{"compound": "orthorhombic GaAl2NP2", "space_group": "Imm2, no. 44", "system": "at 1.5 GPa", "method": "DFT (LDA)", "theoretical E_g (direct) [eV]": 0.586}
{"compound": "cubic Cs2LiSb", "space_group": "F-43m, no. 216", "method": "optB88-vdW", "m_h* (harmonic average over directions) [m0]": 0.762}
{"compound": "HfSi2C3", "space_group": "P3m1", "method": "DFT-HSE06", "volume per atom [Å³/atom]": 12.1}
{"compound": "monoclinic Ca4PCl5", "space_group": "C2/m, no. 12", "method": "DFT-PBEsol", "ε(0)": 7.7}
{"compound": "monoclinic InZnAs2", "space_group": "P2/m, no. 10", "method": "HSE03", "volume per atom [Å³/atom]": 21.8}
{"compound": "hexagonal GeSb4Te7", "space_group": "P-3m1", "system": "+1.5% uniaxial strain along [11-20]", "method": "rVV10", "frequency of the lowest Γ-point optical mode (negative values denote imaginary frequencies) [1/cm]": -34.75}
{"compound": "Sc3C2", "space_group": "P-3m1", "system": "at 5 GPa", "method": "DFT-PBEsol", "theoretical band gap [eV]": 0.00}
{"compound": "trigonal ordered Hf1.5Zr0.5BS", "space_group": "P3m1, no. 156", "method": "DFT-PBEsol", "density of electronic states g(E) within roughly 0.2 eV on either side of the Fermi level [states/eV per atom]": 0.412, "modulus of rigidity (Hill average) [GPa]": 114.7, "isotropic Young's modulus in the Voigt–Reuss–Hill (VRH) scheme [GPa]": 277.4, "elastic constant C11 [GPa]": 288.4, "elastic constant C12 [GPa]": 86.47, "elastic constant C13 [GPa]": 92.63}
{"compound": "monoclinic ordered Mg0.25Zn0.75Se0.25Te0.5S0.25", "space_group": "Pm, no. 6", "method": "DFT (LDA)", "remark": "doubtful: the gap is so narrow that the bands may be inverted", "conduction-band effective mass [m0]": 0.09}
{"compound": "monoclinic ordered CdSe0.5S0.25Te0.25", "space_group": "Pm, no. 6", "method": "DFT (LDA)", "frequency of the lowest Γ-point optical mode (negative values denote imaginary frequencies) [1/cm]": 23.26}
{"compound": "trigonal NaAlS2", "space_group": "P-3m1, no. 164", "method": "GW (G0W0@HSE06)", "theoretical E_g (direct) [eV]": 5.125}
{"compound": "rhombohedral ordered AlP0.4As0.4Sb0.2", "space_group": "R3m, no. 160", "method": "DFT-HSE06", "E_form [eV atom⁻¹]": -0.56}